DFT (r2SCAN) predicts that Ga-doped wurtzite Al₀.₆₇Sc₀.₃₃N with Ga on 8.33% of cation sites ((0001) film, εxx = εyy = 0%, single SQS cell (Al₂₈Sc₁₆Ga₄N₄₈)) (remark: the same calculation in r2SCAN+rVV10 missed its lab check) has an ε∞ (E ⊥ c) of 5.04 and an optical dielectric constant along the c-axis of 5.28. DFT (PBEsol) predicts that Mg migration by the vacancy mechanism in Ta (Im-3m) (path: the lowest for long-range travel, on Ta's site, paired with a vacancy of Ta) (remark: a rival form or path lies close; this method missed its lab check) has a migration energy Em at ΔV/V0 = -1.5% (hydrostatic) of 0.791 eV, a migration energy Em at ΔV/V0 = +1.5% (hydrostatic) of 0.775 eV, an Em at -2% biaxial (110) in-plane strain, most favourable orientation of 0.693 eV, an Em at +2% biaxial (110) in-plane strain, most favourable orientation of 0.658 eV, a migration energy at -1% strain under uniaxial stress along [100], most favorable orientation of 0.777 eV and a migration energy at +1% strain under uniaxial stress along [100], most favorable orientation of 0.777 eV. harmonic transition-state theory on RPBE//rev-vdW-DF2 gives the bond scission of adsorbed Mo(CO)₆ that gives Mo(CO)₅* and CO* on Si-terminated MoSi₂(112) with the tetragonal crystal structure (remark: the reactant is unbound in this method, so this means little) a decadic logarithm of the forward rate coefficient in s⁻¹ at 200 °C of 3.6, a decadic logarithm of the forward rate coefficient in s⁻¹ at 300 °C of 5.1 and a decadic logarithm of the forward rate coefficient in s⁻¹ at 400 °C of 6.2. optB88-vdW//rev-vdW-DF2 predicts that surface decomposition of SiBrI₂* to SiBrI* + I* on the Si termination of Mo₃Si(110) (remark: not checked against measurements) has an energy change of the surface reaction, each species adsorbed on its own of 0.08 eV. r2SCAN molecular dynamics gives one impact of a neutral 8 eV He atom on bare W(100) surface (normally incident, aimed 0.42 Å from a top-layer W atom and 1.76 Å from one 1.5 Å deep, substrate temperature 0 K, depths relative to the highest substrate atom, negative above it) (remark: one trajectory, not a mean) a potential energy gain after 0.7 fs of 0.02 eV, a potential energy gain after 4 fs of 0.10 eV, a potential energy gain after 7.3 fs of 0.25 eV, a potential energy gain after 10.7 fs of 1.47 eV, a potential energy gain after 13.7 fs of 7.34 eV and a potential energy gain after 16.4 fs of 2.83 eV. DFT (r2SCAN) gives the N(O)–V(O) pair in cubic Y₂O₃ (lowest-energy structure on the migration pathway) (remark: a rival form or path lies close; not checked against measurements) a relaxation volume (charge state +1, electron reservoir at the VBM) of 4.2 Å3 and a relaxation volume at charge +1, Fermi level at the bottom of the conduction band of 8.6 Å3. transition-state theory on HSE06-D3(BJ)//r2SCAN+rVV10 predicts that the reaction O-H* + MoOCl4 → O-MoOCl3* + HCl at a full inhibitor layer of butylphosphonic acid (bound by BuPO3H2 + OH* → PC4H10O3* + H2O; 3.4 per nm²), less one molecule per cell, on amorphous SiO2 with 4.1 OH per nm² (1.45 nm² cell, gas at 10 Pa) (remark: not checked against measurements; one patch of a glass that a learned potential made; the slab has a lower form; with estimated vibrations) has a log k (base 10, k in s⁻¹) for the surface reaction from the adsorbed state at 400 °C of -3.9. B3LYP-D4/C-PCM gives the second intermediate in the aqueous cleavage of the Si-O bond of SiF2-O in the ring SiF2O(SiH2O)2 (a cluster model of strained SiO2) by F⁻ (3 further explicit waters, etchant at 1 mol/L, associative path; at this point: adduct) a Si–O(leaving group) distance of 1.763 angstrom. CCSD(T)//ωB97X-D3(BJ) gives gaseous SeOCl (name: chlorooxoselenium) (remark: a ground state's spin is unsure) an adiabatic electron affinity of 2.10 eV. LAK on r2SCAN geometries predicts that an O atom (bonded to 2 Ga and 1 Zn; 2.73 Å from the defect) at interstitial H (charge +1; as a hydroxyl; nearest metals Zn at 2.4 Å, Ga at 2.4 Å, Ga at 2.5 Å, Ga at 2.5 Å and Zn at 2.6 Å) in amorphous 1:3:6 indium-gallium-zinc oxide (remark: such values missed their lab check; a learned potential made the glass; includes a lasting rearrangement of the glass) has a ¹⁷O QCC (C_Q) of 4.22 MHz. HSE06 on r2SCAN geometries gives an O atom (bonded to 2 In and 2 Zn; 3.33 Å from the defect) at an O vacancy (charge 0; the missing O was bonded to 3 In and 1 Zn; nearest metals Zn at 1.7 Å, In at 1.8 Å, In at 2.2 Å, In at 2.6 Å and Zn at 3.5 Å) in amorphous 2:1:1 indium-gallium-zinc oxide (remark: such values missed their lab check; a learned potential made the glass) a ¹⁷O QCC (C_Q) of -2.55 MHz. ωB97X-D3(BJ) gives the reactant complex of the gas-phase ligand exchange Pt(MeCp)(CH3)3 + AlCl3 → Pt(MeCp)(CH3)2Cl + Al(CH3)Cl2 (spin-zero state) a S − ΣS(free reactants) at 298 K, 1 bar of -196.1 J/(mol K), a H–Al bond length for the shorter additional bond between the two reactants of 2.01 angstrom, a bond order (Mayer) of the shorter extra hydrogen–aluminum bond joining the two reactants of 0.15, a length of the longer additional bond between the reactants (H-Al) of 2.02 angstrom, a MBO(H–Al) for the longer additional inter-reactant bond of 0.16 and a net Hirshfeld charge on the first reactant moiety of 0.24 e. PBE0-D3(BJ)/SMD//B3LYP-D4 predicts that Si–C bond hydrolysis of the low-k SiCOH model cluster SiF₃-CH₃ in liquid water (no further explicit waters, etchant at 1 mol/L, direct path with no adduct) (remark: this method missed its lab check; the change with temperature is unreliable) has a log10 of the Eyring rate constant per bond (s⁻¹) in pure water at 80 °C of -15.6 and a log10 of the Eyring rate constant per bond (s⁻¹) in pure water at 160 °C of -11.2. optB88-vdW//rev-vdW-DF2 predicts that the reaction Mo(C6H6)* → Mo* + C6H6* on Mo(110) precovered with 4.5 CN per nm² (supercell area of 1.12 nm²) (remark: this method puts whole depositions too far uphill; the layer rearranges into a higher form than its reference, and a lower one may exist) has an energy change of the surface reaction, each species adsorbed on its own of 0.54 eV. rev-vdW-DF2 gives an adlayer of CH3 on Al/Co-terminated CoAl(110) (0.91 nm² cell) (remark: not checked against measurements; a forced packing, past saturation; the program warned about an electronic state) an integral adsorption energy per adsorbate at 12.1 nm⁻² (negative if bound) of -1.36 eV. rev-vdW-DF2 predicts that the SiCl₂CH₃ adsorbate on Ni(111) (remark: this method missed its lab check) has a formation energy with CH₄(g), SiH₄(g), HCl(g) and H₂(g) as reference species of -2.91 eV.